DFT results

| Formula | Space group | Case | Method | Remark | Result |
|---|---|---|---|---|---|
| a-SiO$_2$ with a surface OH coverage of 4.1 per nm² | - | Mo(CO)6 adsorbed on a full inhibitor layer of butanoic acid (bound by nPrCOOH + OH* → C4H7O2* + H2O; 3.4 per nm²), less one molecule per cell,, cell footprint 1.45 nm² | optB88-vdW//r²SCAN+rVV10 | not checked against measurements; one patch of a glass that a learned potential made; the slab has a lower form | energy of molecular adsorption, with negative values meaning bound -0.89 eV |
| IGZO (InGaZnO$_4$) | P2/m | complex formed by an O vacancy defect and Mg replacing Zn (Vac$_\text{O}$–Mg$_\text{Zn}$), no cation disorder, O site with first shell of 3 In + 1 Zn at mean distance 2.12 Å, net spin moment 0 μB in charge state +2 and 1 μB in charge state +1 | HSE06 | one charge is never the lowest (negative U); the pair isn't bound at some charges | E(+1/+2) - E$_{VBM}$ 2.62 eV; E$_{CBM}$ - E(+1/+2) 0.40 eV |
| a free-standing (101) film of 5 cation layers cut from tetragonal (P42/nmc) HfO2 | - | indexed on a 3.6 × 3.6 × 5.2 Å cell, at -1.5% biaxial strain, bare | r²SCAN+rVV10 | not checked against measurements | mean cation–O bond length for 3-coordinate O at the surface 2.20 angstrom; mean Bader charge of 3-coordinate oxygen at the surface -1.34 e; mean cation–O bond length for 4-coordinate O at the surface 2.18 angstrom; mean Bader charge of 4-coordinate oxygen at the surface -1.34 e |
| Ru(0001) with 1.0 F per nm² on its terrace | - | etch step *RuF5 + *F → RuF6(g) (the Ru is an adatom, and takes F from the terrace), 1.01 nm² cell | RPBE//r²SCAN+rVV10 | not checked against measurements; the open-shell product is less sure | ΔE$_r$ for forming the separated products 3.90 eV; energy to desorb the gaseous product from its lowest-energy adsorbed form found 3.15 eV |
| (OH + H)/Si(100)-(2×1) (one pair per dimer, all OH on one side of the row) | - | O atom (in Cl2MoO2; bonded to Mo) of reacted MoO2Cl2 (inserted into a surface Si-Si bond), adsorption density 0.85 nm⁻² | HSE06 ΔSCF on r²SCAN+rVV10 geometries | its lab check passed, but had no case like this; other products may be lower; less sure, as electrons probably drifted into a level that the hole pulls down | E$_B$(O 1s) (adsorbate-free surface E$_{vac}$ = 0, calibrated to one experimental line) 535.60 eV |